First-principles data

According to r²SCAN shifted to the HSE06 gap, Bi4Ba8O17 [I4mm, #107] has a long-wavelength index of refraction of 2.16, an ε_∞ of 4.65, a 589 nm refractive index of 2.38, a Δn (long-wavelength limit) of 0.021, a Δn at 589 nm of 0.046 and a direct absorption edge (α = 1 μm⁻¹) of 2.31 eV. According to r²SCAN shifted to the HSE06 gap, Na6HCl5 [C2/m, #12] has a long-wavelength index of refraction of 1.59, an ε_∞ of 2.53, a 589 nm refractive index of 1.61, a Δn (long-wavelength limit) of 0.000, a Δn at 589 nm of 0.000 and a V_d of 39. According to r²SCAN+U shifted to the HSE06 gap, LaCo3O6 [C2/m] has a long-wavelength index of refraction of 2.22, an ε_∞ of 4.91, a 589 nm refractive index of 2.30, a Δn (long-wavelength limit) of 0.088, a Δn at 589 nm of 0.106 and a V_d of 20. At the r²SCAN+rVV10 shifted to the HSE06 gap level, Zn3PI2Br [Pm, #6] shows a long-wavelength index of refraction of 2.28, an ε_∞ of 5.21, a 589 nm refractive index of 2.40, a Δn (long-wavelength limit) of 0.041, a Δn at 589 nm of 0.042 and a V_d of 14. According to r²SCAN shifted to the HSE06 gap, Zr3Y4O12 [P1, #1] has a long-wavelength index of refraction of 1.99, an ε_∞ of 3.98, a 589 nm refractive index of 2.03, a Δn (long-wavelength limit) of 0.042, a Δn at 589 nm of 0.046 and a V_d of 44. According to r²SCAN+rVV10 shifted to the HSE06 gap, NpIn2KI6 [R3, #146] has a long-wavelength index of refraction of 2.04, an ε_∞ of 4.15, a 589 nm refractive index of 2.13, a Δn (long-wavelength limit) of 0.018, a Δn at 589 nm of 0.020 and a V_d of 16. At the r²SCAN+rVV10 shifted to the HSE06 gap level, C12H16O5 [P-1, #2] shows a long-wavelength index of refraction of 1.66, an ε_∞ of 2.77, a 589 nm refractive index of 1.69, a Δn (long-wavelength limit) of 0.203, a Δn at 589 nm of 0.224 and a V_d of 36. According to r²SCAN shifted to the HSE06 gap, Zr2ON2 [P1, #1] has a long-wavelength index of refraction of 2.57, an ε_∞ of 6.61, a 589 nm refractive index of 2.70, a Δn (long-wavelength limit) of 0.038, a Δn at 589 nm of 0.049 and a V_d of 15. According to r²SCAN+rVV10 shifted to the HSE06 gap, ScNaPo2 [R-3m, #166] has a long-wavelength index of refraction of 2.99, an ε_∞ of 8.91, a 589 nm refractive index of 3.75, a Δn (long-wavelength limit) of 0.348, a Δn at 589 nm of 0.843 and a direct absorption edge (α = 1 μm⁻¹) of 1.82 eV. According to r²SCAN shifted to the HSE06 gap, Ra(IO3)2 [C2/c] has a long-wavelength index of refraction of 1.85, an ε_∞ of 3.42, a 589 nm refractive index of 1.89, a Δn (long-wavelength limit) of 0.121, a Δn at 589 nm of 0.133 and a V_d of 31. According to r²SCAN shifted to the HSE06 gap, TlHgAlF6 [Imma] has a long-wavelength index of refraction of 1.66, an ε_∞ of 2.75, a 589 nm refractive index of 1.69, a Δn (long-wavelength limit) of 0.008, a Δn at 589 nm of 0.007 and a V_d of 34. At the r²SCAN shifted to the HSE06 gap level, calcium hexaborate [P2_1/c, #14] shows a long-wavelength index of refraction of 1.59, an ε_∞ of 2.51, a 589 nm refractive index of 1.60, a Δn (long-wavelength limit) of 0.036, a Δn at 589 nm of 0.037 and a V_d of 84.